Formula & Symmetry & Case & Theory & Remark & Result \\
\hline
cubic AlP & - & substitutional Ge on the P site, q = -1, no scattering by free electrons or holes & r2SCAN + T-matrix and Boltzmann transport & this method missed its lab check on dopants that give free carriers; the defect's scattering is probably a little low & κ$_{ph}$ (T = 300 K, n$_{def}$ = 1 × 10¹⁷ cm⁻³) 106 W/m-K; phononic thermal conductivity at room temperature with 1 × 10¹⁸ defects per cubic centimeter 104 W/m-K; κ$_{L}$ at room temperature with 1 × 10¹⁹ defects/cm³ 93.6 W/m-K; k$_{ph}$ (300 K, defect conc. 1e20 cm⁻³) 57.9 W/m-K; k$_{L}$ (300 K, defect conc. 1e21 cm⁻³) 23.3 W/m-K \\
zinc-blende GeSi & - & substitutional vanadium on the Si site, ordered structure, charge state -1, 2 unpaired electrons, free-carrier scattering neglected & HSE06 (partly with r2SCAN force constants) + T-matrix and Boltzmann transport & the same calculation in r2SCAN missed its lab check on dopants that give free carriers; leaves out scattering by the defect's spin or reorientation; from a small supercell, whose images affect the defect strongly; the real, disordered material conducts heat much less well & κ$_{ph}$ (T = 300 K, n$_{def}$ = 1 × 10¹⁷ cm⁻³) 132 W/m-K; phononic thermal conductivity at room temperature with 1 × 10¹⁸ defects per cubic centimeter 127 W/m-K; κ$_{L}$ at room temperature with 1 × 10¹⁹ defects/cm³ 100 W/m-K; k$_{ph}$ (300 K, defect conc. 1e20 cm⁻³) 51.0 W/m-K; k$_{L}$ (300 K, defect conc. 1e21 cm⁻³) 18.6 W/m-K \\
diamond-cubic Ge & Fd-3m & Zr on Ge's site, neutral, Zr relaxed off the site, 1e20 defects/cm³ & PBEsol (partly with r2SCAN force constants) + T-matrix and Boltzmann transport & the same calculation in r2SCAN missed its lab check; from a small supercell, whose images affect the defect strongly; the host's gap nearly or wholly closes in this functional & κ$_{L}$ (300 K, defect mass perturbation only) 48.8 W/m-K; lattice thermal conductivity at room temperature with defect scattering from force-constant changes only 24.7 W/m-K \\
ZnInGaO$_{4}$ & R3m, No. 160 & substitutional Zr on the Ga site, ordered host, defect charge +1, defect density 1E20/cm³, carrier scattering of phonons omitted, direction-averaged & PBEsol (partly with r2SCAN force constants) + T-matrix and Boltzmann transport & the same calculation in r2SCAN missed its lab check on dopants that give free carriers; the defect's scattering is probably a little low; the real, disordered material conducts heat much less well & lattice thermal conductivity at room temperature with defect scattering from force-constant changes only 22.3 W/m-K \\
4H-SiC & P6$_{3}$mc, No. 186 & substitutional Sn on the C site, 4H, hexagonal carbon site, +1 charge state with 1 unpaired electron, defect density 1e20 cm⁻³, electron-phonon scattering neglected, isotropic average & HSE06 (partly with r2SCAN force constants) + T-matrix and Boltzmann transport & the same calculation in r2SCAN missed its lab check on dopants that give free carriers; leaves out scattering by the defect's spin or reorientation; rough, as its electronic state depends on the k-points & κ$_{L}$ (300 K, defect mass perturbation only) 164 W/m-K \\
wurtzite AlN & P63mc & Mn on Al's site, charge -1, 5 unpaired electrons, no free-carrier scattering, 1e20 defects/cm³, averaged over directions & PBEsol (partly with r2SCAN force constants) + T-matrix and Boltzmann transport & the same calculation in r2SCAN missed its lab check on dopants that give free carriers; the defect's scattering is probably a little low; leaves out scattering by the defect's spin or reorientation & lattice thermal conductivity at room temperature with defect scattering from force-constant changes only 202 W/m-K \\
beta-Ga$_{2}$O$_{3}$ & C2/m, No. 12 & substitutional Cr on the Ga site, octahedral Ga site, neutral charge state, 3 unpaired electrons, defect concentration 1 × 10²⁰ cm⁻³, directionally averaged & r2SCAN + T-matrix and Boltzmann transport & this method missed its lab check; leaves out scattering by the defect's spin or reorientation & κ$_{L}$ (300 K, defect mass perturbation only) 18.6 W/m-K; lattice thermal conductivity at room temperature with defect scattering from force-constant changes only 18.4 W/m-K \\
rutile SnO$_{2}$ & P4$_{2}$/mnm, No. 136 & substitutional Ge on the Sn site, isotropic average, with 1e20 neutral defects per cm³ & HSE06 (partly with r2SCAN force constants) + T-matrix and Boltzmann transport & the same calculation in r2SCAN missed its lab check & κ$_{L}$ (300 K, boundary MFP 20 nm) 11.5 W/m-K; κ$_{L}$ (300 K, boundary MFP 100 nm) 21.7 W/m-K; κ$_{L}$ (300 K, boundary MFP 1000 nm) 34.4 W/m-K \\
BN & F-43m & P on B's site, charge +2, no free-carrier scattering, 1e20 defects/cm³ & r2SCAN + T-matrix and Boltzmann transport & this method missed its lab check on dopants that give free carriers; the defect's scattering is probably a little low & κ$_{L}$ (300 K, boundary MFP 20 nm) 57.7 W/m-K; κ$_{L}$ (300 K, boundary MFP 100 nm) 149 W/m-K; κ$_{L}$ (300 K, boundary MFP 1000 nm) 303 W/m-K \\
MgO & - & substitutional Ti on the Mg site, charge state +2, free-carrier scattering neglected, defect concentration 1 × 10²⁰ cm⁻³ & r2SCAN + T-matrix and Boltzmann transport & this method missed its lab check on dopants that give free carriers; the defect's scattering is probably a little low & lattice thermal conductivity at room temperature with defect scattering from force-constant changes only 46.4 W/m-K \\
GaAs & - & substitutional Gd on the Ga site, neutral charge state & HSE06 (partly with r2SCAN force constants) + T-matrix and Boltzmann transport & the same calculation in r2SCAN missed its lab check; from a small supercell, whose images affect the defect strongly & κ$_{ph}$ (T = 300 K, n$_{def}$ = 1 × 10¹⁷ cm⁻³) 45.9 W/m-K; phononic thermal conductivity at room temperature with 1 × 10¹⁸ defects per cubic centimeter 43.9 W/m-K; κ$_{L}$ at room temperature with 1 × 10¹⁹ defects/cm³ 35.9 W/m-K; k$_{ph}$ (300 K, defect conc. 1e20 cm⁻³) 20.6 W/m-K; k$_{L}$ (300 K, defect conc. 1e21 cm⁻³) 8.02 W/m-K \\
InP & - & substitutional H on the P site, charge state +2, off-center H, free-carrier scattering neglected, defect concentration 1×10²⁰ cm⁻³ & r2SCAN + T-matrix and Boltzmann transport & this method missed its lab check on dopants that give free carriers; the defect's scattering is probably a little low & lattice thermal conductivity at room temperature with defect scattering from force-constant changes only 14.7 W/m-K \\
zinc-blende InAs & F-43m & Se on As's site, charge +1, no free-carrier scattering, 1e20 defects/cm³ & PBEsol (partly with r2SCAN force constants) + T-matrix and Boltzmann transport & the same calculation in r2SCAN missed its lab check on dopants that give free carriers; the host's gap nearly or wholly closes in this functional & κ$_{L}$ (300 K, defect mass perturbation only) 20.8 W/m-K \\
alpha-Al$_{2}$O$_{3}$ & R$\bar{3}$c, No. 167 & substitutional S on the O site, isotropic average, with 1e20 neutral defects per cm³ & HSE06 (partly with r2SCAN force constants) + T-matrix and Boltzmann transport & the same calculation in r2SCAN missed its lab check & κ$_{L}$ (300 K, defect mass perturbation only) 36.3 W/m-K; lattice thermal conductivity at room temperature with defect scattering from force-constant changes only 32.5 W/m-K \\
bixbyite In$_{2}$O$_{3}$ & - & substitutional Zn on the In site, In site with C2 symmetry, charge state -1, free-carrier scattering neglected, defect concentration 1 × 10²⁰ cm⁻³ & HSE06 (partly with r2SCAN force constants) + T-matrix and Boltzmann transport & the same calculation in r2SCAN missed its lab check on dopants that give free carriers & κ$_{L}$ (300 K, defect mass perturbation only) 12.5 W/m-K \\
rutile GeO$_{2}$ & - & substitutional Cl on the O site, charge state +1, free-carrier scattering neglected, directionally averaged & HSE06 (partly with r2SCAN force constants) + T-matrix and Boltzmann transport & the same calculation in r2SCAN missed its lab check on dopants that give free carriers; the defect's scattering is probably a little low; rough, as an atom is too loosely held to be harmonic & κ$_{ph}$ (T = 300 K, n$_{def}$ = 1 × 10¹⁷ cm⁻³) 52.4 W/m-K; phononic thermal conductivity at room temperature with 1 × 10¹⁸ defects per cubic centimeter 52.1 W/m-K; κ$_{L}$ at room temperature with 1 × 10¹⁹ defects/cm³ 50.4 W/m-K; k$_{ph}$ (300 K, defect conc. 1e20 cm⁻³) 42.3 W/m-K; k$_{L}$ (300 K, defect conc. 1e21 cm⁻³) 22.6 W/m-K \\